{"compound": "a-InGaZnO4 at a low density of 5.53 g/cm³", "system": "O atom (neighbours Ga at 1.88 Å (which has 4 O), Zn at 1.96 Å (4 O), In at 2.40 Å (6 O), In at 2.41 Å (6 O)), quenched structure 3, no defects", "method": "r2SCAN meta-GGA", "remark": "not checked against measurements; a learned potential made the glass", "O 1s XPS binding energy shift (initial-state approximation) referenced to the mean of all O sites in the defect-free film [eV]": -0.09}
{"compound": "substitutional P at a site 4.1 Å below the Cu(111) surface", "method": "rev-vdW-DF2", "remark": "this method missed its lab check on pure metals", "substitutional incorporation energy (P source: gaseous PH3 minus 3/2 H2, Cu sink: crystalline Cu) [eV]": -0.17}
{"compound": "alpha-quartz SiO2", "space_group": "P3221, No. 154", "system": "nitrogen–gallium defect pair (NO–GaSi), charge -1, spin 1/2, about C1 symmetry, nucleus: N with 1 Si at 1.69 Å and 1 Ga at 1.87 Å, part of the defect and with the most spin", "method": "PBEsol on HSE06 geometries", "¹⁴N isotropic hyperfine coupling constant [MHz]": 17.9, "dipolar hyperfine coupling T of ¹⁴N (A∥ = A_iso + 2T) [MHz]": 38.0, "¹⁴N nuclear quadrupole coupling constant [MHz]": 5.38, "spin density integrated over the atom's Voronoi cell [electrons]": 0.864}
{"compound": "baddeleyite-type HfO2", "system": "substitutional lanthanum impurity at the hafnium site (LaHf), charge +1, spin 1, about C1 symmetry, nucleus: La with 7 O at 2.31 to 2.42 Å, part of the defect, 2.34 Å from the atom with the most spin", "method": "r2SCAN on HSE06 geometries", "remark": "a lower, rearranged state exists; the isotropic part lacks core polarization", "isotropic part of the ¹³⁹La hyperfine tensor [MHz]": 107, "b(¹³⁹La) (A∥ = a_iso + 2b) [MHz]": -19.4}
{"compound": "β-Si3N4(0001) with surface densities of 6.0 nm⁻² for NH2 and 6.0 nm⁻² for NH", "system": "band of the antisymmetric C-H stretch of CH3 bonded to N (the lower in wavenumber of 2 such; 2 modes per cell) at the reacting site after the step N-H* + Hf(NEtMe)4 → N-Hf(NEtMe)3* + HNEtMe, 1.5 nm² supercell", "method": "GGA-PBEsol", "remark": "the product may have lower forms", "⟨d⟩ of the stretching bonds [Å]": 1.113}
{"compound": "BOC(CH3)(CHC(CH3)(O)) adsorbed on Ru(10-15)", "method": "rev-vdW-DF2", "adsorbate net charge from Bader charge analysis [e]": -0.44, "work function shift on adsorption at 1 adsorbate per 1.35 nm² [eV]": -0.38, "upper end of the adsorbate's harmonic vibrational spectrum [cm^-1]": 3066}
{"compound": "clean Si(100)-p(2×2) surface with asymmetric dimers", "system": "surface Si atom (bonded to Si, and to 2 F and N of the adsorbate; 0.1 Å above the adsorbate-free surface's top heavy atom) beside reacted NF3 (split into N (on Si) and 3 × F (on Si)), surface concentration Γ = 0.85 nm⁻²", "method": "PBEsol ΔSCF on r2SCAN+rVV10 geometries", "remark": "other products may be lower", "Si 2p3/2 binding energy (referenced to the vacuum level of the adsorbate-free surface, calibrated to one measured line) [eV]": 106.81, "Si 2p3/2 BE shift from the substrate signal [eV]": 2.47}
{"compound": "HCOOH adsorbed on Mo(110) with an O precoverage of 10.7 nm⁻²", "system": "1.12 nm² surface supercell", "method": "optB88-vdW//rev-vdW-DF2", "remark": "the same calculation in rev-vdW-DF2 missed its lab check on clean surfaces; the layer rearranges into a lower form than its reference", "adsorption energy, with more negative values meaning stronger binding [eV]": -1.17, "change in adsorption energy relative to the clean surface (positive = weaker binding) [eV]": 0.55}
{"compound": "reaction in water in which HF and H3O⁺ jointly split the Hf–N bond of a Hf(OH)3-NHHf(OH)3 cluster mimicking an oxidized hafnium nitride surface", "system": "3 additional explicit water molecules, 1 M preassociated etchant, incoming ligand binds to the metal first", "method": "LC-ωPBE-D3(BJ)/SMD//B3LYP-D4", "remark": "this method missed its lab check; includes the metal's uptake of water; the metal may hold too few waters; forms with a further bridge, which can be much lower, were left out", "free energy of the pre-reaction complex with respect to the isolated reactants at 25 °C [kJ/mol]": -198.7, "ΔG_TS1 relative to the sum of the isolated reactants (Hf–F bond making, T = 25 °C) [kJ/mol]": -166.2, "Gibbs free energy of the intermediate (bond intact, new non-water ligand on the metal) relative to the separated reactants at 25 °C [kJ/mol]": -248.0, "Gibbs energy ΔG of the post-reactive complex relative to the reactants at infinite separation (25 °C) [kJ/mol]": -312.3}